Simulation summary

CrFeCN [P3m1], m/n superlattice, m = 1, n = 1 by PET-OMat-S (machine-learned potential) → E_form 0.03 eV/atom
Ni4SiGe3 [Pm] by PBEsol → average DOS within approximately ±0.4 eV of the Fermi level 0.304 states/eV per atom
Bi2Te2Se, 2D slab, parallel-stacked bilayer, Te on top of Se by rSCAN → VBM depth below vacuum 5.26 eV
Ta2CN [Pmm2] by PBE → average DOS within approximately ±0.4 eV of the Fermi level 0.521 states/eV per atom
Bi2FeRuO6 [R3], m/n superlattice, m = 1, n = 1 by SevenNet-0 (machine-learned potential) → bulk modulus B 84 GPa
Al2TeSe, 2D slab, bilayer, one layer rotated by 180°, Se at the hollow site by PBE+D3(BJ) (remark: doubtful) → VBM depth below vacuum 5.08 eV
SnSi [R-3m] by PET-OMAD-S (machine-learned potential) → E_form 0.21 eV/atom
CaCl2, 2D slab, 180°-twisted bilayer, Cl-on-Cl stacking by PBEsol+D3(BJ) → interlayer binding energy of the bilayer 0.168 J/m²
ZnSnSbAs [I212121], 1 + 1 superlattice by r2SCAN → ρ 5.572 g/cc, average nearest-neighbor distance ⟨dNN⟩ 2.570 Å, lattice parameter a 6.084 Å, b lattice parameter 6.093 Å, lattice constant c 12.24 Å, average distance from Sb to its 4 nearest neighbors 2.712 Å
Si6GeCSn4 [Pc], m/n superlattice, m = 2, n = 2 by MACE-MPA-0 (machine-learned potential) → E_form 0.19 eV/atom
HfZrSO [P-6m2], 2 + 2 superlattice by optB88-vdW → atomic volume 14.8 Å³ per atom
HfTiPd2Cd2Zn2 [Pmm2], m/n superlattice, m = 1, n = 1 by PET-MAD-S 1.6 (machine-learned potential) (remark: doubtful) → atomic volume 16.9 Å³ per atom
Al2B2N2AsP [P-6m2], m/n superlattice, m = 1, n = 1 by LDA → calculated E_gap 0.00 eV
CoNiPtCu3 [P3m1], m/n superlattice, m = 1, n = 1 by PBEsol → average DOS within approximately ±0.4 eV of the Fermi level 0.750 states/eV per atom, degree of spin polarisation around EF -51.07 %, largest atomic spin magnetic moment 1.654 Bohr magnetons
Zn2SSe [P3m1] by PBE+D3 → hole eff. mass (directional harmonic avg.) 0.326 m_0
LuIr3B2 [P6/mmm] by PBE → average DOS within approximately ±0.4 eV of the Fermi level 0.328 states/eV per atom